Computed values

Ni$_{2}$Co(PO$_{4}$)$_{2}$ in #14 by HSE06, on the structure from r²SCAN+U => electronic dielectric constant 3.14
stannite-type Cu$_{2}$MgSnS$_{4}$ by r²SCAN => electronic dielectric constant 7.68
Sc$_{3}$GaO$_{6}$ in #148 by r²SCAN => electronic dielectric constant 4.18, lowest zone-centre optical mode frequency 149 cm⁻¹, frequency of the highest optical mode at the Γ point (LO–TO splitting included) 726 cm⁻¹
spinel Lu$_{2}$MgS$_{4}$ by r²SCAN0 => electronic dielectric constant 4.61, lowest zone-centre optical mode frequency 53 cm⁻¹, frequency of the highest optical mode at the Γ point (LO–TO splitting included) 376 cm⁻¹
Ba$_{4}$SbCl$_{5}$ in #71 by HSEsol => electronic dielectric constant 3.69, lowest zone-centre optical mode frequency 42 cm⁻¹, frequency of the highest optical mode at the Γ point (LO–TO splitting included) 193 cm⁻¹
SrHf(BO$_{3}$)$_{2}$ in #148 by PBE0 => electronic dielectric constant 2.99, lowest zone-centre optical mode frequency 111 cm⁻¹, frequency of the highest optical mode at the Γ point (LO–TO splitting included) 1421 cm⁻¹
AgMg$_{2}$GaTe$_{4}$ in #121 by r²SCAN => electronic dielectric constant 6.75
Y$_{3}$InO$_{6}$ in #148 by r²SCAN0 => electronic dielectric constant 3.46, lowest zone-centre optical mode frequency 101 cm⁻¹, frequency of the highest optical mode at the Γ point (LO–TO splitting included) 652 cm⁻¹
AgSbSiO$_{5}$ in #52 by r²SCAN0 => electronic dielectric constant 2.98, lowest zone-centre optical mode frequency 24 cm⁻¹, frequency of the highest optical mode at the Γ point (LO–TO splitting included) 1099 cm⁻¹
K$_{2}$TlGdI$_{6}$ in #146 by HSE06, on the structure from r²SCAN+rVV10 => electronic dielectric constant 3.41
MgGa$_{2}$SiN$_{4}$ in #31 by r²SCAN => electronic dielectric constant 4.68
Ba$_{3}$GeO$_{4}$ in #31 by r²SCANh => electronic dielectric constant 3.97, lowest zone-centre optical mode frequency -62 cm⁻¹, frequency of the highest optical mode at the Γ point (LO–TO splitting included) 677 cm⁻¹
Mg3BiSb in P3m1 by r²SCAN => electronic dielectric constant 12.81
m-ZrO$_{2}$ by r²SCANh => electronic dielectric constant 4.61, lowest zone-centre optical mode frequency 102 cm⁻¹, frequency of the highest optical mode at the Γ point (LO–TO splitting included) 818 cm⁻¹; vs experimental value: ZrO2 (phase not stated): electronic permittivity 4.8 (refractive index squared)
β-Lu$_{2}$Si$_{2}$O$_{7}$ by r²SCANh => electronic dielectric constant 3.01, lowest zone-centre optical mode frequency 92 cm⁻¹, frequency of the highest optical mode at the Γ point (LO–TO splitting included) 1183 cm⁻¹
Mg$_{2}$Si$_{2}$As$_{3}$P in #5 by HSEsol => electronic dielectric constant 8.31, lowest zone-centre optical mode frequency 89 cm⁻¹, frequency of the highest optical mode at the Γ point (LO–TO splitting included) 496 cm⁻¹
La3MoO6 in R-3 by HSE06, on the structure from r²SCAN+U => electronic dielectric constant 4.16
GdTiSbO6 in P312 by HSE06, on the structure from r²SCAN+U => electronic dielectric constant 4.05
beta-Mg$_{2}$SiO$_{4}$ by r²SCAN => electronic dielectric constant 2.87, lowest zone-centre optical mode frequency 191 cm⁻¹, frequency of the highest optical mode at the Γ point (LO–TO splitting included) 1042 cm⁻¹
MgTiN$_{2}$ in #166 by r²SCANh => electronic dielectric constant 8.93, lowest zone-centre optical mode frequency -47 cm⁻¹, frequency of the highest optical mode at the Γ point (LO–TO splitting included) 734 cm⁻¹
SnVO$_{4}$ in #109 by HSE06, on the structure from r²SCAN+U => electronic dielectric constant 5.41
Ti$_{2}$SnO$_{6}$ in #58 by r²SCANh => electronic dielectric constant 5.34, lowest zone-centre optical mode frequency -67 cm⁻¹, frequency of the highest optical mode at the Γ point (LO–TO splitting included) 825 cm⁻¹
AgAl$_{3}$As$_{2}$Te$_{2}$ in #8 by r²SCAN => electronic dielectric constant 8.50, lowest zone-centre optical mode frequency 29 cm⁻¹, frequency of the highest optical mode at the Γ point (LO–TO splitting included) 392 cm⁻¹
BaBAsO5 in P3121 by HSE06 => electronic dielectric constant 2.83, lowest zone-centre optical mode frequency 64 cm⁻¹, frequency of the highest optical mode at the Γ point (LO–TO splitting included) 1134 cm⁻¹
ZnSb$_{2}$O$_{4}$ in #135 by HSE06 => electronic dielectric constant 4.17, lowest zone-centre optical mode frequency 50 cm⁻¹, frequency of the highest optical mode at the Γ point (LO–TO splitting included) 756 cm⁻¹
Cu$_{2}$ZnSiSe$_{2}$S$_{2}$ in #5 by r²SCAN => electronic dielectric constant 7.48, lowest zone-centre optical mode frequency 73 cm⁻¹, frequency of the highest optical mode at the Γ point (LO–TO splitting included) 502 cm⁻¹, average frequency of the IR-active modes 182 cm⁻¹
Sc$_{2}$ZrO$_{5}$ in #62 by r²SCAN => electronic dielectric constant 5.25, lowest zone-centre optical mode frequency -10 cm⁻¹, frequency of the highest optical mode at the Γ point (LO–TO splitting included) 732 cm⁻¹
Hf$_{3}$ZrO$_{8}$ in #1 by r²SCAN => electronic dielectric constant 4.62, lowest zone-centre optical mode frequency 112 cm⁻¹, frequency of the highest optical mode at the Γ point (LO–TO splitting included) 804 cm⁻¹, average frequency of the IR-active modes 304 cm⁻¹
okayamalite (Ca$_{2}$SiB$_{2}$O$_{7}$) by r²SCANh => electronic dielectric constant 2.92, lowest zone-centre optical mode frequency 156 cm⁻¹, frequency of the highest optical mode at the Γ point (LO–TO splitting included) 1358 cm⁻¹
BaSrTi$_{2}$O$_{6}$ in #99 by r²SCANh => electronic dielectric constant 5.12, lowest zone-centre optical mode frequency -86 cm⁻¹, frequency of the highest optical mode at the Γ point (LO–TO splitting included) 836 cm⁻¹; vs experimental value: Ba0.5Sr0.5TiO3 (alloy, Pm-3m): electronic permittivity 5.48 (298 K, square of refractive index, film deposited at 50% OMR, refractive index squared)
CaV$_{3}$O$_{8}$ in #11 by PBEsol+U => electronic dielectric constant 11.27, lowest optical phonon frequency 40 cm⁻¹, frequency of the highest optical mode at the Γ point (LO–TO splitting included) 991 cm⁻¹, inverse effective dielectric constant (1/ε$_{∞}$ − 1/ε_0) 0.0498
CdAl$_{4}$As$_{4}$S in #160 by r²SCAN => electronic dielectric constant 7.67, lowest zone-centre optical mode frequency 42 cm⁻¹, frequency of the highest optical mode at the Γ point (LO–TO splitting included) 474 cm⁻¹